Computed values

| Formula | Case | Theory | Remark | Average O 1s XPS binding-energy shift (initial-state approximation, referenced to the same atoms without the defect) [eV] |
|---|---|---|---|---|
| amorphous gallium-zinc oxide (1:1 Ga:Zn) | 10 O atoms (those within 4 Å of the defect) at interstitial H (charge -1; as H on metal; nearest metals Zn at 1.6 Å, Ga at 2.1 Å, Ga at 2.4 Å, Zn at 3.0 Å and Zn at 3.1 Å) | r²SCAN | not checked against measurements; a learned potential made the glass; usually not the lowest form at this charge; without the cell's charged background, about 0.2 eV higher per unit of positive charge | -0.17 |
| amorphous indium-zinc oxide (1:1 In:Zn) | 18 non-hydroxyl O atoms (those within 4 Å of the defect) at an O vacancy holding two H (charge +2; as one H on metal and a hydroxyl; the missing O was bonded to 2 In and 2 Zn; nearest metals Zn at 1.9 Å, In at 2.1 Å, Zn at 2.6 Å, In at 3.0 Å and In at 3.6 Å) | r²SCAN | not checked against measurements; a learned potential made the glass; without the cell's charged background, about 0.2 eV higher per unit of positive charge | -0.01 |